Simulation summary

Formula, Case, Theory, Remark, Energy of the segregated solute minus that of the solute on a substitutional site in bulk Mo [eV]
Al at the Σ3 (111)[1-10] symmetric tilt grain boundary in bcc Mo, "substituting on the most open Mo site, one solute atom per 0.69 nm²", r²SCAN, this method missed its lab check, -0.24